Simulation summary

At the r2SCAN level, an O atom (bonded to 1 In and 3 Zn; to 2 In and 2 Zn without the defect; 3.14 Å from the defect) at an O vacancy with one H 2.5 Å away (charge -1; as H on metal; the missing O was bonded to 2 In and 2 Zn; the metals nearest to the vacant site are In at 1.6 Å, In at 1.9 Å, In at 2.5 Å, Zn at 2.5 Å and Zn at 2.8 Å) in amorphous indium gallium zinc oxide with an atomic ratio of In:Ga:Zn = 5:1:6 (remark: not checked against measurements; a learned potential made the glass; it may ionize in a larger cell; metals trap two of the electrons, and in HSE06 such forms are almost never as stable as charge +1; includes a lasting rearrangement of the glass; without the cell's charged background, about 0.2 eV higher per unit of positive charge; with the core hole its sign may differ) shows an initial-state O 1s binding-energy shift (relative to its element's mean in the defect-free film) of -0.28 eV and an initial-state O 1s binding-energy shift (relative to the same atom without the defect) of -0.16 eV.
At the HSE06-D3(BJ)//r2SCAN+rVV10 level, the etch reaction MgO(s) + 2 Hdmae(g) → Mg(dmae)2(g) + H2O(g) (dmae = 2-dimethylaminoethoxide) of bulk MgO crystal (space group Fm-3m) (remark: only r2SCAN+rVV10 has a lab check's verdict) shows an overall reaction energy per atom removed of 1.99 eV.
At the rev-vdW-DF2 level, dissociation of adsorbed SiClF₃ into SiClF₂* and F* on Si-terminated Mo₅Si₃(110) (remark: this method missed its lab check; DFT didn't follow the whole path) shows an activation barrier from the adsorbed reactant of 0.79 eV and an energy of the transition state relative to the gas-phase reactant of 0.52 eV.
According to HSE06, a defect pair of a carbon dopant on an oxygen site and a fluorine dopant on an oxygen site in ferroelectric orthorhombic HfO₂ (charge 0, spin 1/2, on the O site with 3 Hf at a mean 2.10 Å and the O site with 4 Hf at a mean 2.18 Å, about C1 symmetry, nucleus: O with 4 Hf at 2.12 to 2.25 Å, 2.56 Å from the atom with the most spin) (remark: this charge is never the stable one; the electron may be partly the host's own) has an isotropic ¹⁷O hyperfine coupling a of -29.4 MHz, an axial ¹⁷O hyperfine coupling b (A∥ = a + 2b) of -9.14 MHz, a quadrupole coupling eQVzz/h of ¹⁷O of -1.12 MHz, a field-gradient asymmetry η of 0.77, a net spin on the atom (in its Voronoi cell) of 0.059 electrons and a net s spin on the atom (in its PAW sphere) of 0.004 electrons.
At the ωB97M-V//r2SCAN+rVV10 level, the reaction YI* + F* + HI(g) → YI2* + HF(g) at a top Y atom (originally bonded to 8 F) on YF₃(010) facet (1.66 nm² cell) (remark: not checked against measurements) shows a reaction energy of the ligand's uptake of 0.12 eV.
At the r2SCAN level, a defect pair of a fluorine dopant on an oxygen site and a germanium dopant on a gallium site in monoclinic Ga₂O₃ (charge 0, on the O site with 3 Ga at 1.84 to 1.94 Å and the Ga site with 4 O at 1.84 to 1.87 Å) (remark: such values missed their lab check) shows an initial-state O 1s binding-energy shift from the perfect crystal (one atom 2.4 Å from the defect's centre) of 0.24 eV, an initial-state O 1s binding-energy shift from the perfect crystal (one atom 2.5 Å from the defect's centre) of -0.07 eV, an initial-state O 1s binding-energy shift from the perfect crystal (one atom 2.7 Å from the defect's centre) of 0.03 eV, an initial-state O 1s binding-energy shift from the perfect crystal (one atom 2.8 Å from the defect's centre) of 0.04 eV, an initial-state O 1s binding-energy shift from the perfect crystal (one atom 3.0 Å from the defect's centre, the lower in value of 2 sorts there) of 0.03 eV and an initial-state O 1s binding-energy shift from the perfect crystal (mean over 2 atoms 3.0 Å from the defect's centre, the higher in value of 2 sorts there) of 0.21 eV.
At the r2SCAN level, a defect pair of a missing arsenic atom and the hydrogen interstitial in CuAu-I ordered In₀.₅Ga₀.₅As (In and Ga in alternate (001) planes (the real alloy is mostly random), charge +2, C2v symmetry, atom: the defect's H, with 2 In as neighbours) (remark: the structure may be metastable in r2SCAN) shows a bond angle In-H-In of 143 degrees.
At the transition-state theory on HSE06-D3(BJ)//r2SCAN+rVV10 level, the reaction O-Zr(MeCp)2(OMe)* + H2O → O-Zr(MeCp)2(OH)* + MeOH (co-reactant's ligand exchange; following O-H* + Zr(MeCp)2Me(OMe) → O-Zr(MeCp)2(OMe)* + CH4; the grafted Zr is bonded to one O of the surface) on hydroxylated α-cristobalite SiO₂(101) (single silanols, 4.9 OH/nm²) (1.63 nm² cell) (remark: r2SCAN+rVV10 missed its lab check on barriers; a higher saddle may lie on the way) shows a log10 of the rate constant of crossing the barrier in s⁻¹ (from the adsorbed state, 300 °C) of 5.1 and a log10 of the rate constant of crossing the barrier in s⁻¹ (from the adsorbed state, 400 °C) of 6.1.
At the transition-state theory on r2SCAN+rVV10 level, the etch step (*Ge)(*GeH)2Ge(OH) + HF(g) → (*Ge)(*GeH)GeF(OH) + *GeH2 (HF breaking the Ge-Ge chain bond) on Ge(110), with one H on each top Ge atom (1.36 nm² cell) (remark: this method missed its lab check on barriers) shows a log10 of the rate of crossing the barrier in s⁻¹ (from the gas at 1 Torr, per free site, 25 °C) of -22.1, a log10 of the rate of crossing the barrier in s⁻¹ (from the gas at 1 Torr, per free site, 250 °C) of -11.5, a log10 of the rate of crossing the barrier in s⁻¹ (from the gas at 1 Torr, per free site, 600 °C) of -5.7, a log10 of the rate constant of crossing the barrier in s⁻¹ (from the adsorbed state, 25 °C) of -21.0, a log10 of the rate constant of crossing the barrier in s⁻¹ (from the adsorbed state, 250 °C) of -6.8 and a log10 of the rate constant of crossing the barrier in s⁻¹ (from the adsorbed state, 600 °C) of 0.9.
At the HSE06-D3(BJ)//r2SCAN+rVV10 level, the reaction Al(CH3)2* + H* → AlCH3* + CH4(g) (elimination from an adsorbed fragment; the group's CH3 leaves with the other site's H) at two bonded surface atoms (Ga-H and N-Al(CH3)2) on otherwise clean GaN(10-10) (1.32 nm² cell) (remark: not checked against measurements; the surface rearranged as it relaxed) shows a desorption energy of the gaseous product of 0.31 eV.
According to HSE06 on r2SCAN+rVV10 geometries, monolayer WS₂ supported on a monolayer of polar α-phase In₂Se₃ (√7×√7 on 2×2 cells, rotated by 19°, the polar layer strained to fit, the polar layer's dipole away from WS2, which lies on its sixfold side) (remark: not checked against measurements) has a calculated band gap of 0.54 eV.
According to HSEsol, a defect pair of a magnesium dopant on an aluminum site and a silicon dopant on an aluminum site in rhombohedral LaAlO₃ (space group R-3c) (in its lowest form at each charge) (remark: rough, as the host's stress is far from linear; not checked against measurements) has a pressure coefficient of the transition level's height above the valence band (+1/0) of -5 meV/GPa and a pressure coefficient of the transition level's depth below the conduction band (+1/0) of -6 meV/GPa.
At the ωB97M-V/SMD//B3LYP-D4 level, Ge-O bond breaking by H2O in the water-solvated GeH(SiH₃)₂-OH cluster model of SiGe (3 further explicit waters, in pure water, associative path) (remark: this method missed its lab check) shows a Gibbs energy of the reactant complex relative to the separated reactants (25 °C) of 15.5 kJ/mol, a Gibbs energy of the intermediate relative to the separated reactants (adduct, 25 °C) of 103.4 kJ/mol and a Gibbs energy of the product complex relative to the separated reactants (25 °C) of 17.8 kJ/mol.
At the r2SCAN + T-matrix level, B on Ga's site in zinc-blende GaAs (space group F-43m) (neutral) (remark: not checked against measurements) shows a lowest resonant phonon-scattering frequency (sharp or broad, from the scattering phase shifts) of 3.7 THz.
According to HSE06, a defect pair of an yttrium dopant on an aluminum site and a missing nitrogen atom in AlN (in its lowest form at each charge) (remark: the spin is unsure; not checked against measurements) has a transition level above valence band (0/-1) of 4.37 eV, a pressure coefficient of the transition level's height above the valence band (0/-1) of 11 meV/GPa and a pressure coefficient of the transition level's depth below the conduction band (0/-1) of 33 meV/GPa.
According to LC-ωPBE-D3(BJ)/SMD//B3LYP-D4, the scission of the Si-N bond of Si(NH₂)F₂-N(SiH₃)₂ (a Si3N4 model cluster) by H₂F₃⁻ in aqueous solution (3 further explicit waters, etchant at 1 mol/L, associative path) (remark: this method missed its lab check) has a Gibbs energy of the fourth transition state relative to the separated reactants (2 H transfers, 25 °C) of -49.9 kJ/mol, a Gibbs energy of the fourth intermediate relative to the separated reactants (adduct, 25 °C) of -89.2 kJ/mol, a Gibbs energy of the fifth transition state relative to the separated reactants (Si-N breaks, 25 °C) of -53.0 kJ/mol and a Gibbs energy of the product complex relative to the separated reactants (25 °C) of -126.5 kJ/mol.
At the r2SCAN+rVV10 level, a Si atom (bonded to 2 H and 2 N, and to 2 Ru of the surface) of intact adsorbed SiH2(NHtBu)2 on Ru(0001) with 1 ML of H in fcc sites (coverage 0.63 per nm²) (remark: at best metastable, as a reacted form is lower) shows a shortest bond length Si-H of 1.71 Å, a longest bond length Si-H of 1.72 Å, a bond length Si-N of 1.72 Å, a bond length Si-Ru (to the surface) of 2.45 Å and a height above the adsorbate-free surface's top heavy atom of 2.3 Å.
At the HSE06 on r2SCAN geometries level, a Ga atom (bonded to 5 O at 1.86 to 2.02 Å) in amorphous indium gallium zinc oxide with an atomic ratio of In:Ga:Zn = 2:3:1 (defect-free, quenched sample 6) (remark: such values missed their lab check; a learned potential made the glass) shows a quadrupole coupling C_Q of ⁷¹Ga of -12.0 MHz.
At the r2SCAN on r2SCAN+rVV10 geometries level, one CO2 molecule in a-As₂Se₃ (at one cell's lowest site, centred 2.96 Å from the nearest atom of the undisturbed glass, closest contact O to As 3.15 Å) (remark: not checked against measurements; a learned potential made the glass) shows a solution energy (from the free gas, negative if bound) of -0.13 eV.
According to r2SCAN molecular dynamics, the recoil ejection of H from the surface of (100) face of Si₀.₅Ge₀.₅, 2×1 reconstructed and covered with one hydrogen per dimer atom, after gaining 1.6 HCl units per square nanometer (kick along the outward normal to the H atom, which has 1 H-Ge bond to the surface and lies 0.49 Å below the highest atom, 1.22 nm² cell at 0 K, one trajectory after a recoil of 3.315 eV) has a kinetic energy of the H along the normal (at 2.26 fs) of 2.28 eV, a kinetic energy of the H along the normal (at 5.29 fs) of 0.98 eV, a kinetic energy of the H along the normal (at 9.86 fs) of 0.44 eV and a kinetic energy of the H along the normal (at 16.39 fs) of 0.22 eV.
At the HSE06 ΔSCF on r2SCAN geometries level, an O atom (of a hydroxyl; neighbours Zn at 2.04 Å (which has 5 O), In at 2.23 Å (5 O), In at 2.36 Å (6 O); H at 0.992 Å; 0.99 Å from the defect) at interstitial H (charge +1; as a hydroxyl; nearest metals Zn at 2.4 Å, In at 2.6 Å, Zn at 2.7 Å, In at 2.7 Å and In at 2.8 Å) in amorphous In-Zn-O with In:Zn = 5:1 (remark: a learned potential made the glass; without the cell's charged background, about 0.2 eV higher per unit of positive charge) shows a core-level O 1s binding-energy shift (relative to its element's mean in the defect-free film) of 1.58 eV.
According to r2SCAN, Li on Zn's site next to interstitial Li in wurtzite ZnO (space group P63mc) (charge 0, Cs symmetry, local vibrational mode: the 5th highest of 8, shared by the defect's Li and Li, in a phonon gap) (remark: the structure may be metastable in r2SCAN) has an angle of the motion from the c axis (for the defect's Li with the shorter distance to its nearest O) of 90 degrees.
At the rev-vdW-DF2 level, SiI* → I* + Si* on the Si-terminated HfSi(210) surface (b < c < a setting) (remark: not checked against measurements) shows a reaction energy (each species adsorbed separately) of -0.34 eV.
At the r2SCAN on r2SCAN+rVV10 geometries level, a B atom (bonded to 3 O of the surface) of the adsorbed product of the step O-H* + (O)2BCl* → (O)3B* + HCl (earlier: BCl3 binds at O-H and loses Cl as HCl, then the grafted group loses Cl as HCl to another O-H) on hydroxylated alpha-phase Al₂O₃ (0001) with 15.3 × 10¹⁴ bridging OH groups per cm² (coverage 0.73 per nm²) (remark: the product may have lower forms) shows a Bader charge of B (ground state) of 2.35 e, a Bader charge of B (with the core hole, counting its charge) of 2.04 e and an adsorbate's gain of Bader electrons with the core hole (which overstates the charge transfer) of 1.31.
According to HSE06 on r2SCAN geometries, an O atom (bonded to 2 Ga and 2 Zn at 1.87 to 2.33 Å) in amorphous indium gallium zinc oxide with an atomic ratio of In:Ga:Zn = 1:3:6 (defect-free, quenched sample 6) (remark: such values missed their lab check; a learned potential made the glass) has a quadrupole coupling C_Q of ¹⁷O of -3.16 MHz.
At the HSEsol level, Sc on Y's site in cubic Y2O3 (space group Ia-3) (in its lowest form at each charge) (remark: not checked against measurements) shows a relaxation volume (charge +1, Fermi level at the valence band top) of -6.3 Å³ and a relaxation volume (charge +1, Fermi level at the conduction band bottom) of -2.0 Å³.
At the rev-vdW-DF2 level, MoCl₄* on Si-terminated tetragonal MoSi₂(112) with Cl* preadsorbed at 8.1 nm⁻² (1.24 nm² cell) (remark: this method missed its lab check on clean surfaces; the surface itself rearranges; the layer has a lower arrangement that the search missed; may include a further rebuilding of the surface) shows an adsorption energy (negative if bound) of -0.40 eV.
At the B3LYP-D4/C-PCM level, the second transition state in the aqueous cleavage of the In-O bond of In(OH)2(H2O)-OZn(OH)(H2O)2 (a cluster model of an oxide of In, Ga, Zn or Sn, such as IGZO or ITO) by F⁻ (3 further explicit waters, etchant at 1 mol/L, a path on which the metal first binds the new group; at this point: 2 H transfers) shows a In-O distance (bond to the leaving group) of 2.373 Å and a magnitude of the imaginary frequency of 855 cm-1.
At the TASK on r2SCAN geometries level, InGaZnO4 (R3m) with I on 1.56% of the O sites (7.7×10²⁰ cm⁻³) (crystal with Ga and Zn in separate layers, periodic array of neutral dopants, site beside 1 Ga and 3 Zn, at the undoped r2SCAN lattice, no spin-orbit coupling) (remark: the same calculation in HSE06 missed its lab check) shows a calculated change in the band gap (undoped host with as many electrons in jellium) of -0.023 eV, a rise of the absorption edge (undoped host with as many electrons in jellium) of 0.906 eV, an optical effective mass (undoped host with as many electrons in jellium) of 0.399 m_e and a unscreened plasma energy (undoped host with as many electrons in jellium) of 1.63 eV.
At the B2GP-PLYP-D3(BJ)//ωB97X-D3(BJ) level, the gas-phase dissociative ionization e⁻ + SeH(NEt2) → SeH⁺ + NEt2 + 2 e⁻ (remark: not checked against measurements) shows a thermochemical threshold energy at 0 K of 11.71 eV.
At the DD-RSH-CAM level, a gadolinium dopant on an indium site in cubic ordered In₀.₂₅Al₀.₇₅As (space group P-43m) (an ordered alloy) shows an only stable charge of 0.00 e.
According to r2SCAN+rVV10//rev-vdW-DF2, the reaction MoBr4(g) + 1/2 N2H4(g) → MoN(s) + 2 Br2(g) + H2(g) (remark: this method missed its lab check, putting depositions too far uphill) has an electronic reaction energy of 2.11 eV, a reaction free energy with each gas at 1 bar (200 °C) of 1.23 eV, a reaction free energy with each gas at 1 bar (300 °C) of 1.10 eV and a reaction free energy with each gas at 1 bar (400 °C) of 0.97 eV.